DFT results

| Formula | Functional | Remark | Result |
|---|---|---|---|
| amorphous P0.7Ta0.3O2.5 on 3C-SiC | dielectric-dependent PBE0 | a learned potential made the glass; this method failed its lab check | calculated dielectric film band gap (E_g) 6.701 eV |
| hexagonal LiPd (10-11) on a tetragonal Zr3GeO8 (103) substrate | r2SCAN+rVV10 with HSE06 band edges | this method failed a lab check: a barrier's change between two metals on one substrate | Schottky barrier Φ_n 2.32 eV; Schottky barrier Φ_p 3.40 eV |